Relaxed structures from a DFT study of interstitial O near the interface of HfSiO4 on Si(001)

They can include metastable forms and reference structures, such as a clean host or a free molecule. Learned potentials proposed many of the starting structures, and made any amorphous part.

A periodic cell (H4Hf19O89Si123, charge +1, net moment 1 μB), relaxed in HSE06:
235
Lattice="10.8885 0 0 0 10.8885 0 -1.2979 0.0441 32.6726" pbc="T T T"
O 9.246 1.47 0.136
O 1.147 3.928 0.111
O 3.485 6.82 0.072
Si 4.723 5.775 0.438
Si 10.543 0.561 0.477
Si 0.235 5.245 0.471
Si 5.6 10.243 0.476
Si 8.095 2.52 0.618
Si 2.483 7.97 0.734
Si 7.293 8.558 0.7
Si 2.244 2.885 0.764
O 10.067 9.955 0.858
Si 9.289 4.206 1.736
Si 6.483 1.235 1.76
Si 6.319 6.813 1.845
Si 3.802 4.143 1.9
Si 3.804 9.535 1.873
Si 9.051 9.349 1.993
Si 1.02 1.459 2.098
Si 1.067 6.737 2.085
Si 5.156 2.665 3.138
Si 7.819 5.464 3.107
Si 2.407 10.866 3.242
Si 7.85 0.028 3.279
Si 10.527 2.872 3.307
Si 10.491 8.071 3.329
Si 5.061 8.151 3.311
Si 2.475 5.424 3.387
Si 6.513 4.054 4.507
Si 3.767 1.364 4.568
Si 9.197 1.425 4.612
Si 9.119 6.738 4.636
Si 1.023 9.5 4.584
Si 6.479 9.522 4.613
Si 1.047 4.102 4.694
Si 3.774 6.818 4.718
Si 10.576 0.023 5.928
Si 5.18 5.414 5.948
Si 5.114 0.008 5.954
Si 2.413 2.696 5.979
Si 7.836 2.751 5.967
Si 10.536 5.446 6.006
Si 2.374 8.184 6.003
Si 7.818 8.154 5.984
Si 1.045 1.343 7.333
Si 6.478 1.373 7.3
Si 3.786 4.08 7.296
Si 1.01 6.823 7.333
Si 3.757 9.545 7.336
Si 9.213 9.54 7.282
Si 9.199 4.078 7.357
Si 6.488 6.783 7.353
Si 2.409 5.452 8.642
Si 7.845 10.889 8.644
Si -0.316 2.711 8.698
Si 5.136 2.735 8.669
Si 7.856 5.444 8.727
Si -0.331 8.196 8.676
Si 5.114 8.164 8.695
Si 2.403 10.893 8.715
Si 9.182 1.347 10.024
Si 3.792 1.385 10.025
Si 1.075 4.095 10.012
Si 3.738 6.802 10.037
Si 9.219 6.838 10.041
Si 6.507 9.531 10.024
Si 6.477 4.076 10.06
Si 1.037 9.514 10.051
Si 5.153 0.024 11.379
Si 7.821 2.685 11.416
Si 2.465 2.771 11.386
Si -0.279 5.475 11.363
Si 5.112 5.459 11.405
Si 2.392 8.155 11.43
Si 7.855 8.177 11.42
Si -0.347 10.877 11.379
Si 1.077 1.364 12.617
Si 9.219 4.106 12.642
Si 3.807 9.543 12.706
Si 6.459 1.342 12.831
Si 3.806 4.111 12.816
Si 1.044 6.788 12.808
Si 6.464 6.822 12.753
Si 9.202 9.54 12.788
Si -0.258 2.75 13.925
Si 2.419 0.034 14.001
Si 7.833 5.39 14.038
Si -0.343 8.156 14.149
Si 5.146 8.236 14.138
Si 5.135 2.74 14.231
Si 2.451 5.472 14.197
Si 7.816 10.847 14.196
Si 9.281 1.432 15.264
Si 1.041 4.03 15.393
Si 9.065 6.817 15.412
Si 1.129 9.543 15.371
Si 3.653 1.38 15.483
Si 3.839 6.867 15.539
Si 6.586 4.067 15.561
Si 6.503 9.48 15.67
Si -0.163 0.171 16.563
Si -0.508 5.302 16.577
Si 5.606 5.866 16.703
Si 8.348 2.953 16.789
Si 2.72 8.532 16.816
Si 4.881 10.791 16.817
Si 1.984 2.427 16.87
Si 7.311 7.532 16.892
O 9.352 4.192 17.202
O 0.879 1.249 17.271
O 3.828 9.649 17.483
H 9.963 10.327 17.6
O 0.301 6.183 17.657
O 5.346 0.811 18.098
O 8.211 2.041 18.092
H 5.219 5.496 18.085
O 2.331 2.95 18.349
O 2.053 8.216 18.263
O 7.636 7.535 18.489
Hf 0.591 7.165 19.307
O 3.162 0.655 19.62
Si 4.793 1.008 19.604
O -0.305 0.451 19.822
O 9.927 8.566 19.761
Hf 3.203 9.435 19.932
Hf 8.848 1.722 19.961
Hf 1.538 2.124 20.028
O 9.823 5.89 20.006
O 4.159 7.745 20.034
O 5.101 2.459 20.213
O -0.099 3.272 20.161
O 4.368 5.062 20.244
O 7.511 0.397 20.297
O 1.973 6.256 20.293
O 1.277 9.21 20.34
O 8.342 3.642 20.431
Hf 8.252 7.298 20.371
Si -0.22 9.846 20.499
O 5.21 10.55 20.471
Si 9.722 4.396 20.724
Si 3.54 6.388 20.706
Si 4.28 3.64 21.009
O 2.737 3.203 21.094
O 7.608 8.998 21.269
Si 6.633 10.373 21.443
O 7.073 6.241 21.66
O 1.407 0.966 21.884
O 9.341 1.662 22.092
O 3.187 9.785 22.052
O -0.609 9.918 22.056
O 9.959 4.744 22.295
O 3.649 6.618 22.279
O 9.312 7.374 22.335
O 4.936 3.892 22.5
O 6.929 0.584 22.648
O 5.752 9.258 22.605
Si 2.682 0.316 22.72
O 3.84 1.376 22.94
Si 8.036 1.679 23.116
Si 9.68 6.054 23.216
Hf 7.37 8.019 23.2
Hf -0.173 0.397 23.315
Hf 6.587 5.046 23.34
Hf 4.162 8.198 23.342
O 7.375 3.128 23.358
O 5.76 6.978 23.895
O 2.109 8.002 24.011
O 8.274 5.933 24.055
O 1.854 10.908 24.089
Hf 4.586 2.709 24.215
O 0.072 6.2 24.16
O 8.926 1.005 24.337
O 7.864 9.157 24.66
Si 1.366 6.832 24.87
O -0.227 10.032 24.944
O 5.714 1.352 25.02
O 5.655 4.403 25.165
O 2.469 5.685 25.199
O 3.981 9.215 25.182
O 3.035 3.146 25.35
Hf 1.772 9.442 25.708
Hf 8.877 10.34 25.798
Si 2.558 4.429 26.215
O 0.986 7.692 26.185
Si 5.948 1.131 26.581
Si 4.543 9.296 26.707
O 7.483 0.715 26.93
O -1.022 1.229 26.912
O 1.105 4.333 26.944
O 5.654 8.183 27.084
O 1.273 10.722 27.127
O 5.11 10.75 27.052
Hf 5.744 4.456 27.225
O 5.662 2.531 27.297
O 3.627 4.661 27.445
O 8.994 9.201 27.409
O 3.175 9.154 27.54
Si 0.262 0.833 27.75
O 7.657 4.754 27.762
O 1.187 2.061 28.349
Si 5.811 7.701 28.649
Hf 8.472 1.145 28.671
O 5.206 6.192 28.685
Hf 0.632 4.126 28.783
O 9.603 3.235 28.885
Si 8.505 8.932 28.914
O 3.652 0.901 29.011
Si 8.679 4.624 29.006
O 7.395 7.745 29.021
O -0.515 0.31 29.096
O -0.89 5.63 29.096
Si 2.396 1.724 29.49
O 5.289 3.854 29.542
O 7.93 10.321 29.496
O 4.925 8.633 29.6
Hf 3.706 5.079 29.708
O 1.643 5.735 29.655
Hf 3.367 9.848 29.681
O 7.211 2.108 29.766
O -1.047 8.533 29.817
O 2.451 3.325 29.866
O 1.656 8.773 29.959
Si 6.579 3.419 30.422
O 7.761 4.565 30.351
Hf 0.215 7.048 30.422
O 1.71 0.608 30.461
Hf 0.233 10.145 30.679
O 3.93 5.41 31.614
O 3.869 10.292 31.595
O -0.757 0.461 31.833
O -0.904 6.134 31.761
O 6.115 3.205 31.949
H 6.513 8.223 32.03
O 0.358 8.542 32.086
H 1.61 2.199 32.334

A periodic cell (H4Hf19O88Si123), relaxed in r2SCAN:
234
Lattice="10.8885 0 0 0 10.8885 0 -1.2979 0.0441 32.6726" pbc="T T T"
O 3.434 6.775 0
O 9.201 1.429 0.142
O 1.177 3.904 0.097
Si 4.726 5.79 0.417
Si 0.22 5.189 0.495
Si 5.587 10.246 0.459
Si 10.335 0.337 0.6
Si 8.055 2.484 0.642
Si 7.393 8.65 0.625
Si 2.461 7.935 0.73
Si 2.274 2.877 0.783
Si 9.28 4.166 1.736
Si 6.44 1.231 1.781
Si 6.382 6.877 1.773
Si 9.18 9.569 1.845
Si 3.811 4.171 1.928
Si 3.805 9.507 1.851
Si 1.012 1.376 2.009
Si 1.064 6.711 2.09
Si 7.833 5.487 3.071
Si 5.16 2.691 3.157
Si 10.517 8.172 3.22
Si 2.43 10.867 3.22
Si 7.843 0.015 3.264
Si 10.552 2.817 3.267
Si 5.089 8.148 3.286
Si 2.478 5.434 3.412
Si 6.533 4.085 4.501
Si 3.769 1.378 4.565
Si 9.2 1.415 4.597
Si 9.144 6.814 4.552
Si 1.048 9.516 4.569
Si 6.479 9.529 4.61
Si 1.044 4.083 4.673
Si 3.798 6.829 4.714
Si 5.121 0.024 5.945
Si 10.588 0.027 5.917
Si 7.855 2.766 5.947
Si 5.193 5.426 5.949
Si 10.54 5.482 5.941
Si 2.412 2.702 5.976
Si 2.394 8.199 5.991
Si 7.832 8.165 5.963
Si 1.049 1.352 7.336
Si 6.492 1.391 7.291
Si 3.793 4.087 7.294
Si 9.214 4.113 7.328
Si 1.021 6.828 7.309
Si 6.505 6.798 7.35
Si 9.224 9.547 7.276
Si 3.766 9.563 7.337
Si 7.859 0.015 8.631
Si 2.415 5.463 8.63
Si 2.412 0.017 8.714
Si -0.308 2.74 8.679
Si 5.148 2.745 8.662
Si 7.871 5.457 8.717
Si -0.317 8.199 8.66
Si 5.128 8.18 8.686
Si 3.804 1.4 10.03
Si 9.192 1.37 10.016
Si 1.083 4.112 10.015
Si 3.746 6.814 10.032
Si 9.233 6.85 10.043
Si 1.042 9.524 10.049
Si 6.521 9.549 10.026
Si 6.487 4.09 10.058
Si 5.169 0.038 11.378
Si 7.83 2.701 11.41
Si 2.474 2.784 11.379
Si -0.271 5.489 11.367
Si 5.121 5.473 11.396
Si 2.401 8.166 11.421
Si 7.869 8.193 11.415
Si -0.337 10.896 11.366
Si 1.082 1.382 12.621
Si 9.228 4.115 12.655
Si 3.814 9.557 12.707
Si 6.475 1.356 12.841
Si 3.813 4.125 12.818
Si 1.052 6.808 12.818
Si 6.478 6.831 12.754
Si 9.215 9.562 12.793
Si -0.25 2.758 13.925
Si 2.428 0.047 13.988
Si 7.839 5.404 14.036
Si 5.157 8.248 14.128
Si 5.143 2.753 14.23
Si 2.454 5.48 14.194
Si -0.336 8.181 14.158
Si 7.839 10.87 14.208
Si 9.304 1.454 15.304
Si 1.04 4.043 15.406
Si 9.076 6.828 15.424
Si 1.14 9.576 15.389
Si 3.659 1.385 15.487
Si 3.848 6.874 15.535
Si 6.592 4.079 15.572
Si 6.511 9.495 15.674
Si -0.129 0.206 16.609
Si -0.507 5.311 16.578
Si 5.612 5.881 16.708
Si 8.346 2.979 16.802
Si 2.73 8.534 16.795
Si 4.893 10.8 16.805
Si 2.013 2.457 16.866
Si 7.312 7.547 16.881
O 9.351 4.216 17.247
O 0.903 1.287 17.375
O 3.838 9.653 17.506
H 9.988 10.339 17.625
O 0.312 6.188 17.67
O 5.367 0.825 18.089
O 8.192 2.077 18.124
H 5.235 5.525 18.097
O 2.391 3.008 18.339
O 2.065 8.212 18.256
O 7.627 7.538 18.495
Hf 0.584 7.183 19.303
O 3.166 0.66 19.597
Si 4.798 1.015 19.588
O -0.336 0.476 19.817
O 9.907 8.577 19.758
Hf 3.199 9.423 19.837
Hf 1.523 2.122 19.946
Hf 8.84 1.759 19.974
O 9.82 5.905 20.017
O 4.172 7.743 20.008
O 5.105 2.465 20.209
O -0.113 3.282 20.15
O 4.35 5.067 20.235
O 7.524 0.415 20.321
O 1.96 6.28 20.311
O 1.266 9.247 20.297
Hf 8.244 7.303 20.355
O 8.332 3.671 20.496
Si -0.235 9.867 20.479
O 5.222 10.559 20.457
Si 9.731 4.414 20.742
Si 3.539 6.402 20.697
Si 4.255 3.638 20.986
O 2.716 3.187 21.062
O 7.595 9 21.26
Si 6.629 10.382 21.441
O 7.046 6.245 21.66
O 1.397 0.97 21.81
O 3.199 9.751 21.974
O -0.628 9.924 22.044
O 9.339 1.681 22.139
O -0.886 4.764 22.313
O 3.661 6.634 22.274
O 9.296 7.382 22.35
O 4.918 3.892 22.481
Si 2.678 0.289 22.61
O 5.74 9.263 22.604
O 6.931 0.567 22.675
O 3.844 1.338 22.9
Si 8.03 1.666 23.161
Si 9.677 6.067 23.235
Hf 7.347 8.015 23.179
Hf -0.169 0.397 23.298
Hf 6.556 5.057 23.33
Hf 4.147 8.218 23.337
O 7.3 3.089 23.413
O 5.739 6.98 23.908
O 1.83 10.815 23.939
O 2.126 7.999 24.046
O 8.258 5.901 24.051
Hf 4.636 2.651 24.163
O 0.039 6.249 24.218
O 8.926 1.005 24.398
O 7.842 9.166 24.628
Si 1.339 6.869 24.938
O -0.227 10.008 24.944
O 5.683 1.261 25.05
O 5.654 4.406 25.173
O 3.992 9.283 25.197
O 3.097 3.156 25.279
O 2.396 5.682 25.286
Hf 1.795 9.518 25.655
Hf 8.893 10.269 25.806
Si 2.56 4.366 26.211
O 0.975 7.777 26.22
O 1.617 0.453 26.49
Si 5.928 1.098 26.613
Si 4.48 9.332 26.752
O 7.48 0.666 26.956
O 1.128 4.123 26.961
O 5.565 8.183 27.119
O -0.941 0.898 27.153
Hf 5.733 4.456 27.204
O 5.087 10.759 27.19
O 5.724 2.523 27.304
O 8.938 8.946 27.279
O 3.625 4.614 27.449
O 3.069 9.214 27.537
Si 0.571 0.621 27.651
O 7.648 4.762 27.758
Hf 8.47 1.24 28.608
O 0.968 1.913 28.621
O 5.248 6.147 28.708
Si 5.769 7.694 28.677
O 0.544 10.286 28.672
O 9.493 3.111 28.836
Hf 0.614 4.003 28.799
Si 8.662 8.819 28.837
Si 8.639 4.554 29.014
O -0.887 5.469 29.13
O 7.327 7.928 29.106
O 3.365 0.786 29.184
O 5.241 3.759 29.539
O 8.686 10.36 29.457
O 1.651 5.625 29.601
O 4.815 8.559 29.626
Hf 3.687 4.999 29.707
O -0.993 8.224 29.733
Hf 3.226 9.707 29.733
Si 2.17 1.62 29.791
O 7.109 1.954 29.787
O 2.36 3.253 29.977
O 1.682 8.522 30.19
O 7.716 4.43 30.346
Si 6.512 3.304 30.433
Hf 0.292 6.909 30.512
Hf 0.086 9.979 30.643
O 1.404 0.639 30.837
O 3.926 5.386 31.593
O 3.818 10.275 31.584
O -0.974 6.058 31.773
H 6.501 8.293 31.922
O -1.136 10.842 31.902
O 6.052 3.136 31.961
O 0.239 8.471 32.133
H 1.747 2.261 32.387

A periodic cell (H8Hf38O177Si246), relaxed in HSE06:
469
Lattice="10.8885 10.8885 0 -10.8885 10.8885 0 -1.2979 0.0441 32.6726" pbc="T T T"
O 1.16 3.932 0.105
O 3.508 6.833 0.06
O -1.621 12.376 0.124
O 1.18 14.822 0.102
O 3.572 17.691 0.098
O 9.238 12.311 0.169
Si 4.762 5.807 0.432
Si 0.242 5.242 0.482
Si -5.283 10.225 0.474
Si 5.634 10.265 0.466
Si -0.327 11.466 0.475
Si 0.239 16.118 0.475
Si 4.787 16.631 0.457
Si -2.785 13.407 0.619
Si 8.106 13.394 0.639
Si 2.503 7.976 0.733
Si -3.573 8.555 0.697
Si 7.412 8.658 0.653
Si 10.343 11.231 0.71
Si 2.538 18.809 0.741
Si 2.249 2.887 0.766
Si 2.273 13.78 0.765
O -0.808 9.977 0.868
Si -1.575 4.188 1.746
Si -1.588 15.091 1.737
Si 6.402 6.888 1.8
Si -4.39 12.116 1.756
Si 6.485 12.137 1.78
Si 3.825 4.156 1.9
Si -4.522 6.802 1.856
Si -7.065 9.519 1.879
Si 3.837 9.539 1.86
Si 9.175 9.572 1.901
Si 3.827 15.028 1.916
Si -1.821 9.354 1.997
Si 1.024 1.411 2.069
Si 1.089 6.737 2.083
Si 1.048 12.355 2.092
Si 1.091 17.615 2.077
Si -3.032 5.455 3.126
Si -5.701 13.567 3.136
Si -3.037 16.389 3.091
Si -8.439 10.878 3.248
Si 2.436 10.868 3.237
Si 5.169 13.557 3.167
Si -0.347 19.061 3.237
Si -0.327 2.85 3.305
Si -5.8 8.139 3.315
Si -0.374 8.076 3.328
Si 5.102 8.163 3.299
Si -3.027 10.913 3.283
Si 7.847 10.919 3.295
Si -0.343 13.76 3.306
Si 2.498 5.43 3.392
Si 2.491 16.312 3.397
Si 6.535 14.946 4.522
Si -4.343 14.968 4.494
Si -1.738 6.742 4.645
Si -4.393 9.52 4.62
Si 1.047 9.505 4.582
Si 6.486 9.538 4.629
Si -7.084 12.269 4.572
Si -1.675 12.315 4.612
Si 3.776 12.257 4.584
Si 9.211 12.315 4.617
Si -1.723 17.708 4.568
Si 1.063 20.408 4.584
Si 1.072 4.099 4.692
Si 3.806 6.827 4.708
Si 1.06 14.996 4.698
Si 3.793 17.706 4.726
Si -0.292 10.914 5.927
Si 10.6 10.917 5.928
Si -5.683 16.311 5.944
Si 2.44 2.703 5.981
Si -0.324 5.445 6.008
Si -3.047 8.156 5.988
Si 2.401 8.191 5.998
Si 7.847 8.169 5.972
Si -5.75 10.905 5.958
Si 5.124 10.907 5.97
Si 2.423 13.593 5.987
Si 7.858 13.642 5.978
Si -3.03 13.657 5.958
Si 5.199 16.305 5.958
Si -0.336 16.383 5.967
Si 2.398 19.082 6.006
Si 1.036 6.827 7.333
Si -1.653 9.545 7.286
Si 9.236 9.549 7.285
Si -7.111 9.557 7.342
Si 3.77 9.552 7.347
Si -9.821 12.239 7.336
Si 1.059 12.238 7.34
Si -4.385 12.276 7.3
Si 6.495 12.269 7.313
Si -7.078 14.977 7.299
Si -1.666 15.001 7.333
Si 3.802 14.972 7.306
Si -4.371 17.682 7.345
Si 1.028 17.724 7.332
Si -1.667 4.084 7.364
Si -4.381 6.789 7.36
Si 2.432 5.457 8.642
Si -3.021 10.899 8.64
Si 7.866 10.895 8.646
Si 2.423 16.349 8.641
Si -0.294 2.717 8.699
Si -3.012 5.449 8.729
Si -5.755 8.172 8.695
Si -0.308 8.198 8.675
Si 5.138 8.169 8.689
Si -8.466 10.901 8.717
Si 2.417 10.9 8.72
Si -5.73 13.631 8.669
Si -0.302 13.623 8.682
Si 5.154 13.63 8.677
Si -3.011 16.342 8.721
Si -0.311 19.091 8.678
Si -1.686 1.355 10.03
Si 1.094 4.102 10.018
Si -7.135 6.81 10.039
Si -1.649 6.844 10.047
Si 3.76 6.808 10.038
Si -4.361 9.542 10.027
Si 6.526 9.537 10.029
Si -7.077 12.283 10.03
Si -1.687 12.254 10.02
Si 3.807 12.281 10.033
Si 1.089 14.993 10.016
Si -1.651 17.734 10.046
Si -4.394 4.085 10.068
Si -9.836 9.524 10.057
Si 1.051 9.522 10.058
Si -4.39 14.975 10.061
Si -3.05 2.693 11.416
Si -5.762 5.467 11.402
Si -0.264 5.479 11.362
Si -8.48 8.162 11.427
Si -3.016 8.185 11.417
Si 2.411 8.16 11.425
Si -11.217 10.885 11.379
Si -5.717 10.918 11.376
Si -0.331 10.891 11.371
Si 5.171 10.916 11.376
Si -3.05 13.583 11.413
Si -8.406 13.663 11.383
Si 2.478 13.664 11.382
Si -5.758 16.354 11.402
Si -0.266 16.369 11.362
Si -3.016 19.071 11.42
Si -9.797 12.263 12.624
Si 1.089 12.263 12.623
Si -1.653 4.111 12.65
Si 3.821 9.55 12.707
Si -7.068 9.551 12.708
Si -1.654 15 12.65
Si -4.407 6.827 12.755
Si 1.06 6.796 12.81
Si -1.67 9.554 12.79
Si -4.413 12.237 12.833
Si 6.475 12.235 12.834
Si -7.068 15.004 12.818
Si 3.818 15.005 12.818
Si -4.406 17.713 12.756
Si 1.058 17.684 12.812
Si -1.669 20.438 12.794
Si -0.243 2.754 13.917
Si -0.245 13.642 13.917
Si -3.043 5.399 14.029
Si -8.453 10.927 13.993
Si 2.435 10.927 13.989
Si -3.042 16.287 14.031
Si -5.729 8.241 14.13
Si -0.329 8.168 14.145
Si 5.16 8.241 14.13
Si 2.462 5.472 14.192
Si -3.055 10.857 14.198
Si 7.834 10.856 14.199
Si -5.743 13.631 14.229
Si 5.145 13.631 14.228
Si 2.461 16.361 14.193
Si -0.329 19.054 14.15
Si -1.591 1.443 15.272
Si -1.592 12.332 15.273
Si 1.048 4.036 15.398
Si -1.808 6.822 15.414
Si -9.745 9.554 15.375
Si 1.143 9.556 15.372
Si 1.047 14.924 15.398
Si -1.807 17.709 15.418
Si -7.038 6.871 15.533
Si 3.852 6.87 15.532
Si -7.226 12.27 15.489
Si 3.661 12.27 15.487
Si -4.288 4.07 15.556
Si -4.287 14.958 15.556
Si -4.375 9.485 15.673
Si 6.513 9.484 15.673
Si -0.505 5.301 16.563
Si -11.03 11.075 16.566
Si -0.14 11.075 16.565
Si -0.504 16.188 16.568
Si -5.268 5.872 16.691
Si -5.267 16.761 16.691
Si -2.534 2.964 16.783
Si -8.157 8.531 16.808
Si 2.731 8.529 16.802
Si -6 10.789 16.812
Si 4.888 10.789 16.811
Si -2.536 13.853 16.784
Si -3.566 7.539 16.876
Si -8.891 13.324 16.863
Si 1.998 13.325 16.861
Si -3.566 18.428 16.878
O -1.529 4.198 17.218
O -1.528 15.084 17.222
O -9.997 12.149 17.31
O 0.893 12.149 17.312
O -7.054 9.648 17.508
O 3.833 9.647 17.506
H -0.907 10.331 17.592
H -0.907 21.223 17.597
O 0.305 6.178 17.66
O 0.307 17.065 17.663
O -2.683 2.056 18.096
H -5.651 5.508 18.076
O -5.54 11.7 18.1
O 5.349 11.699 18.099
O -2.692 12.947 18.097
H -5.65 16.394 18.076
O -8.817 8.207 18.267
O 2.073 8.203 18.261
O -8.542 13.851 18.35
O 2.348 13.853 18.346
O -3.254 7.534 18.486
O -3.252 18.427 18.487
Hf 0.587 7.164 19.293
Hf 0.589 18.054 19.296
O -7.732 11.541 19.62
O 3.157 11.541 19.617
Si -6.101 11.893 19.599
Si 4.788 11.894 19.598
O -0.968 8.562 19.757
O -11.2 11.342 19.827
O -0.324 11.344 19.817
O -0.964 19.454 19.765
Hf -7.689 9.425 19.888
Hf 3.197 9.423 19.873
Hf -2.047 1.729 19.95
O -1.071 5.889 20.007
Hf -2.056 12.619 19.95
Hf -9.359 13.002 19.992
Hf 1.525 13.003 19.985
O -1.073 16.78 20.008
O -6.736 7.741 20.065
O 4.154 7.74 20.06
O -0.11 3.266 20.154
O -5.795 13.342 20.218
O 5.091 13.345 20.214
O -0.113 14.155 20.152
O -6.54 15.943 20.244
O 1.958 6.258 20.302
O -9.611 9.222 20.326
O 1.273 9.227 20.311
O -3.384 11.285 20.298
O 7.51 11.289 20.301
O 4.347 15.949 20.253
O 1.956 17.145 20.306
O -2.554 3.644 20.444
Hf -2.642 7.296 20.355
O -2.557 14.535 20.448
Hf -2.64 18.189 20.355
Si -0.227 9.848 20.484
O -5.686 10.544 20.466
O 5.207 10.549 20.468
Si -0.221 20.736 20.497
Si -1.169 4.395 20.721
Si 3.525 6.38 20.713
Si -1.17 15.285 20.722
Si 3.521 17.273 20.723
Si -6.629 14.518 21.003
Si 4.256 14.519 21.001
O -8.169 14.074 21.086
O 2.716 14.075 21.082
O -3.293 8.991 21.262
O 7.601 8.997 21.265
Si -4.265 10.367 21.434
Si 6.627 10.374 21.437
O -3.827 6.235 21.658
O -3.826 17.129 21.657
O 1.388 11.846 21.869
O -9.491 11.85 21.887
O 3.175 9.771 22.035
O -0.617 9.91 22.043
O -1.548 1.659 22.1
O -7.712 9.776 22.051
O -1.56 12.55 22.098
O -0.607 20.8 22.057
O -0.928 4.741 22.293
O -7.266 6.606 22.299
O 3.635 6.595 22.289
O -1.591 7.368 22.339
O -0.924 15.632 22.293
O -1.589 18.259 22.341
O -5.97 14.774 22.495
O 4.914 14.771 22.494
O -5.146 9.251 22.601
O 5.746 9.257 22.604
O -3.973 11.46 22.646
Si -8.215 11.196 22.716
Si 2.664 11.189 22.695
O 6.927 11.465 22.652
O -7.053 12.253 22.937
O 3.817 12.252 22.932
Si -2.869 12.559 23.114
Si 8.032 12.564 23.117
Si -1.223 6.046 23.214
Hf -3.536 8.009 23.188
Si -1.219 16.937 23.215
Hf -3.531 18.904 23.189
Hf -4.318 5.041 23.326
Hf -6.748 8.205 23.333
Hf 4.141 8.2 23.317
Hf -11.065 11.289 23.307
Hf -0.187 11.281 23.298
Hf -4.321 15.938 23.324
O -3.524 3.122 23.356
O -3.549 13.999 23.364
O -5.145 6.971 23.888
O 5.747 6.974 23.884
O -8.796 8.009 24.028
O 2.093 7.983 24.008
O -2.627 16.8 24.05
O -2.631 5.915 24.051
O -9.036 10.908 24.096
O 1.838 10.89 24.068
O 0.049 6.19 24.172
Hf -6.294 13.58 24.204
Hf 4.556 13.591 24.199
O 0.056 17.089 24.169
O -1.982 11.883 24.337
O 8.919 11.892 24.345
O -3.038 9.139 24.66
O 7.867 9.139 24.661
Si 1.348 6.818 24.874
O -0.242 10.023 24.935
Si 1.348 17.724 24.879
O -5.189 12.208 25.028
O 5.684 12.238 25.01
O -0.227 20.929 24.953
O -5.253 4.391 25.162
O 2.439 5.664 25.211
O -6.913 9.22 25.183
O 3.964 9.202 25.167
O -5.245 15.285 25.165
O 2.449 16.578 25.214
O -7.851 14.017 25.336
O 3.008 14.033 25.339
Hf -9.142 9.449 25.724
Hf 1.756 9.434 25.691
Hf -2.026 10.328 25.788
Hf 8.87 10.33 25.797
Si 2.543 4.398 26.212
O 0.97 7.687 26.183
Si 2.54 15.311 26.216
O 0.963 18.584 26.193
Si -4.959 12.002 26.59
Si 5.926 12.006 26.567
Si -6.359 9.291 26.709
Si 4.521 9.281 26.694
O 1.093 4.274 26.944
O -3.426 11.579 26.938
O 7.458 11.584 26.91
O -1.04 12.109 26.913
O 1.089 15.211 26.949
O -1.049 1.186 26.964
O 5.087 10.737 27.038
O -5.238 8.186 27.085
O 5.634 8.168 27.07
O 1.271 10.735 27.096
O -5.818 10.752 27.086
Hf -5.158 4.439 27.214
O -9.682 10.648 27.213
Hf -5.163 15.329 27.216
O -5.248 13.404 27.299
O 5.656 13.401 27.3
O -1.903 9.191 27.406
O -7.282 15.521 27.444
O 3.613 15.528 27.445
O -1.898 20.08 27.414
O -7.725 9.129 27.54
O 3.156 9.143 27.529
Si 0.252 11.711 27.741
O -3.245 15.613 27.748
O -3.247 4.745 27.753
Si -10.674 11.673 27.83
O -9.753 12.91 28.412
O 1.172 12.938 28.353
Si -5.083 7.678 28.641
Si 5.793 7.677 28.631
O -5.686 6.167 28.665
Hf -2.424 12.013 28.672
Hf 8.416 11.999 28.675
O -5.7 17.056 28.666
Hf 0.609 4.107 28.785
Hf 0.62 14.999 28.788
O -1.309 3.226 28.884
Si -2.387 8.916 28.911
O -1.298 14.099 28.887
Si -2.41 19.796 28.909
Si -2.226 4.616 29
O -3.5 7.729 29.016
O 3.642 11.78 29.001
Si -2.227 15.486 28.994
O -3.509 18.596 28.995
O -0.904 5.62 29.09
O -0.517 11.172 29.084
O -7.349 11.74 29.092
O -0.909 16.495 29.079
O -11.472 11.2 29.192
O -2.963 10.302 29.501
O 7.854 10.284 29.47
Si 2.387 12.6 29.488
O -5.621 14.72 29.545
O 1.629 5.723 29.645
O -5.982 8.586 29.605
O 4.912 8.607 29.588
Si -8.579 12.591 29.594
O 5.277 14.723 29.553
Hf 3.688 5.058 29.706
Hf -7.544 9.789 29.691
Hf 3.367 9.839 29.684
Hf 3.701 15.948 29.716
O 1.629 16.609 29.665
O -1.051 8.517 29.815
O -3.694 12.978 29.757
O 7.193 12.981 29.787
O -1.088 19.401 29.833
O -9.281 8.789 29.943
O -8.476 14.205 29.897
O 2.443 14.2 29.864
O 1.659 8.767 29.956
O -3.144 4.561 30.344
O -3.146 15.436 30.336
Si -4.318 3.412 30.436
Hf 0.211 7.035 30.428
Si -4.325 14.288 30.419
Hf 0.177 17.91 30.418
O 1.707 11.484 30.46
O -9.314 11.565 30.62
Hf 0.23 10.132 30.679
Hf -10.702 10.108 30.756
O 3.939 5.42 31.599
O -7.053 10.252 31.596
O 3.887 10.3 31.583
O 3.96 16.264 31.616
O -0.94 16.991 31.746
O -0.906 6.128 31.762
O -0.759 11.35 31.817
O -4.777 14.08 31.949
H -4.352 8.219 32.027
H 6.537 8.3 31.958
O 6.131 14.082 31.967
O 0.362 8.536 32.083
O -11.928 10.791 32.076
O 0.406 19.318 32.072
H -9.252 13.12 32.334
H 1.64 13.096 32.334
